| Compound | Space group | System | Method | Result |
|---|---|---|---|---|
| Ti5Pd | Cmmm, no. 65 | +3% [100] uniaxial strain | r²SCAN+SOC | density of electronic states g(E) within roughly 0.2 eV on either side of the Fermi level 1.346 states/eV per atom; strain-induced change in total energy 4.312 meV/atom; uniaxial stress (tension positive) 2.172 GPa |
| Sr3YO | Pm-3m, no. 221 | - | optB88-vdW | density of electronic states g(E) within roughly 0.2 eV on either side of the Fermi level 1.077 states/eV per atom |